Within DFT-LDA, CdMg2O4Zn (space group Cm) is found to have a hole effective mass mh* harmonically averaged over directions of 0.786 m0.